* CaBaF4 (space group Cmc21): PET-MAD-S 1.6 (machine-learned potential) minimum optical phonon frequency ω_min at the Γ point (imaginary modes negative) 67.03 cm⁻¹
* cobalt distannide (CoSn2) (space group I4/mcm), [110] axis strained by +3%, remaining dimensions unchanged: PBEsol minimum optical phonon frequency ω_min at the Γ point (imaginary modes negative) 96.78 cm⁻¹